Computed values

r2SCAN run on SiC2N4 in Pn-3m, +2.4% biaxial strain in the (111) plane finished: median energy of optical transitions = 6.934 eV, strain energy per atom = -1.481 meV per atom, direction-averaged in-plane stress σip (positive for tension) = -0.302 GPa